compound; system; theory; remark; lg(D_0 / cm² s⁻¹), charge state +2, Arrhenius fit over 100–400 °C
V_O in a-In-Ga-Zn-O (In:Ga:Zn = 5:1:6); 162-atom supercell, sample 3; DD-PBE0 + transition-state theory with r2SCAN prefactors; "a learned potential made the glass; not checked against measurements; corrected for the glass's own relaxation"; -2.4